At the r²SCAN with HSE06's shift level, amorphous 57.5La2O3–29.9SiO2–12.6HfO2 (mol%) (remark: a learned potential made the glass) shows a calculated optical gap E_opt from Tauc extrapolation of 5.51 eV and an index of refraction at 633 nm of 1.974. According to r²SCAN+rVV10, amorphous 37.9Al2O3–35.9CaO–26.2SiO2 (mol%) (remark: a learned potential made the glass) has a gravimetric density of 2.897 g/cc, an elastic modulus (E) of 96.5 GPa, a mean coordination of the cations of 4.73, a bond length averaged over all bonds of 1.961 Å and a formation energy per atom of -3.23 eV atom⁻¹. At the r²SCAN+rVV10 level, amorphous Ge42Sb23Se35 (remark: a learned potential made the glass) shows a gravimetric density of 5.157 g/cc, an elastic modulus (E) of 36.0 GPa, an average atomic coordination of 3.14, a bond length averaged over all bonds of 2.566 Å and a formation energy per atom of -0.0301 eV atom⁻¹. According to r2SCAN, amorphous 27.4In2O3–49.7ZnO–22.9SnO2 (mol%) (remark: a learned potential made the glass) has a static k value of 14.5.